Calculated properties

| Formula | Symmetry | Case | Theory | E_form [eV] |
|---|---|---|---|---|
| CuHg2BS4 | I-4 | neutral Cu vacancy, Cu-rich | DFT (r2SCAN) | 0.61 |
| HfMoO4 | Cmmm | neutral O vacancy, O-rich | DFT (r2SCAN) | 5.43 |
| Sr2MgTeO6 | C2/m, #12 | neutral point defect V_O, O-rich | DFT (r2SCAN) | 3.79 |
| Nb5Ga4 | P63/mcm, #193 | neutral point defect V_Nb, Nb-rich | DFT (r2SCAN) | 1.84 |
| Ca2BiO2(AsO4) | Cmc21, #36 | neutral point defect V_Bi, Bi-rich | DFT (r2SCAN) | 6.63 |
| ZrNiAu | I4mm, #107 | neutral point defect V_Zr, Zr-rich | DFT (r2SCAN) | 3.54 |
| Sb3AsTe6 | P21/m, #11 | neutral point defect V_Te, Te-rich | r2SCAN+rVV10 | 1.11 |
| Y2GaSe | Cmcm, #63 | neutral point defect V_Ga, Ga-rich | DFT (r2SCAN) | 2.64 |
| rock-salt MgSe | Fm-3m | neutral Se vacancy, Se-rich | hybrid DFT (HSE06) | 4.26 |
| Mg2InSbO6 | R3 | neutral O vacancy, O-rich | DFT (r2SCAN) | 4.23 |
| Ti5Al2C3 MAX phase | - | neutral point defect V_Al, Al-rich | DFT (r2SCAN) | 2.90 |
| Sc2AlHf2N3 | P63/mmc, #194 | neutral point defect V_Al, Al-rich | DFT (r2SCAN) | 3.45 |